Computed values

r2SCAN+rVV10 predicts that Cmcm CaSO4(001) on F-43m GaP(110) has a work of separation of 0.189 J/m², a minimum interfacial distance of 2.82 Å and an interface dipole Δ of -0.0183 eV.
r2SCAN+rVV10 gives Pnnm OsSb2(110) on P-3m1 SnS2(0001) a work of separation of 0.311 J/m², a minimum interfacial distance of 2.86 Å and an interface dipole Δ of -0.862 eV.